Crystal  Method  Remark  Result
tetragonal Hf2Si(001)/cubic GaP(110) Schottky contact  r2SCAN+rVV10 with HSE06 band edges  this method failed a lab check: a barrier's change between two metals on one substrate  electron injection barrier 1.27 eV; hole injection barrier 0.947 eV
fcc Cu(111)/orthorhombic SrGa2Te4(110) Schottky contact, coincidence cell 2  r2SCAN+rVV10 with HSE06 band edges  this method failed a lab check: a barrier's change between two metals on one substrate  electron injection barrier 0.103 eV; hole injection barrier 0.744 eV
trigonal Sb2Te(0001)/monoclinic As2Te3(001) Schottky contact  r2SCAN+rVV10 with HSE06 band edges  this method failed a lab check: a barrier's change between two metals on one substrate  electron injection barrier 0.369 eV; hole injection barrier 0.296 eV
face-centered cubic Pb(111)/tetragonal HgCdTe2(100) [zincblende (110)] Schottky contact, coincidence cell 2  r2SCAN+rVV10 with HSE06 band edges  this method failed a lab check: a barrier's change between two metals on one substrate  electron injection barrier -0.0144 eV; hole injection barrier 0.447 eV
face-centered cubic Rh(111)/palmierite-type Ba3P2O8(0001) Schottky contact, coincidence cell 2  r2SCAN+rVV10 with HSE06 band edges  this method failed a lab check: a barrier's change between two metals on one substrate  electron injection barrier 5.29 eV; hole injection barrier 1.77 eV
Dy/GaSb(001) metal-semiconductor junction  r2SCAN with HSE06 band edges  this method failed a lab check: a barrier's change between two contacts on one III–V crystal; this method failed a lab check: a barrier's change between two nitrides or other such compounds on Si or Ge; 4f levels left out  electron injection barrier -0.0481 eV; hole injection barrier 0.586 eV
P21/c Pt5Se4(001) on Fm-3m Li2Te(110)  r2SCAN+rVV10 with HSE06 band edges  this method failed a lab check: a barrier's change between two metals on one substrate  electron injection barrier 2.02 eV; hole injection barrier 0.898 eV
monolayer ZrS2/Pd(111) interface  r2SCAN+rVV10 with HSE06 band edges  this method failed a lab check: a barrier's change between two contacts, against spectra  electron injection barrier 0.598 eV; hole injection barrier 1.39 eV
Cmcm ZrGe2(010) on P-3m1 HfS2(0001)  r2SCAN+rVV10 with HSE06 band edges  this method failed a lab check: a barrier's change between two metals on one substrate  electron injection barrier 0.218 eV; hole injection barrier 1.63 eV
hexagonal C(0001)/orthorhombic Ca2SnO4(010) Schottky contact  r2SCAN+rVV10 with HSE06 band edges  this method failed a lab check: a barrier's change between two metals on one substrate  electron injection barrier 2.76 eV; hole injection barrier 1.72 eV
R-3m PtCoO2(0001) on Ama2 Sr2GeSe4(010)  r2SCAN+rVV10 with HSE06 band edges  this method failed a lab check: a barrier's change between two metals on one substrate  electron injection barrier 0.201 eV; hole injection barrier 2.43 eV
B2 ThTe(110)/cubic GeTe(100) Schottky contact  r2SCAN+rVV10 with HSE06 band edges  this method failed a lab check: a barrier's change between two metals on one substrate  electron injection barrier 0.147 eV; hole injection barrier 0.135 eV
cubic TiN(100)/orthorhombic CsS(010) Schottky contact  r2SCAN+rVV10 with HSE06 band edges  this method failed a lab check: a barrier's change between two metals on one substrate  electron injection barrier 0.967 eV; hole injection barrier 1.74 eV
tetragonal MoSi2(001)/triclinic HfZrO4(001) [baddeleyite (001)] Schottky contact, coincidence cell 2  r2SCAN+rVV10 with HSE06 band edges  this method failed a lab check: a barrier's change between two metals on one substrate  electron injection barrier 0.963 eV; hole injection barrier 4.41 eV
Si0.7B0.3O1.85/GaN interface  r2SCAN with hybrid band edges  a learned potential made the glass; this method failed a lab check: barrier for electrons  CBO (insulator relative to the semiconductor) 4.29 eV
3C-Ag(100)/orthorhombic K2PtS2(011) Schottky contact  r2SCAN+rVV10 with HSE06 band edges  this method failed a lab check: a barrier's change between two metals on one substrate  electron injection barrier 0.961 eV; hole injection barrier 1.44 eV